* NiTi (space group P31m): WC total magnetic moment per atom 0.14 μ_B/atom
* Co3Cu2Al2 (space group R3m), (11-20) surface, 6.5 Å film: r2SCAN total magnetic moment per atom 0.79 μ_B/atom
* Cd1 Eu1 Pb1(11-20) surface (space group P6_3mc), 10.0 Å film: HSEsol total magnetic moment per atom 2.34 μ_B/atom
* Co (cobalt metal) (space group P6/mmm), (0001) slab, 3.2 Å film: HISS (remark: doubtful: the cells may be in different spin or electronic states, so their differences needn't come from the stated change) total magnetic moment per atom 1.95 μ_B/atom
* Ni8 Pt1(110) surface (space group I4/mmm), 10.6 Å film: PBEsol total magnetic moment per atom 0.65 μ_B/atom
* C1 Ge2 Mn2 Zr2 (space group I4/mmm): HSE06 total magnetic moment per atom 1.07 μ_B/atom
* Sc2TiMnSi2 (space group P-4m2), (001) surface, 21.1 Å film: LDA total magnetic moment per atom 0.11 μ_B/atom
* Co2 Fe6 Mn1 (space group R-3): LDA total magnetic moment per atom 2.03 μ_B/atom